Simulation summary

trigonal Sb2GaP2As (No. 156)
functional: GGA-PBE
remark: doubtful: it relaxed to a cell whose proportions differ from the given one's by over 8%
volume: 31 Å³/atom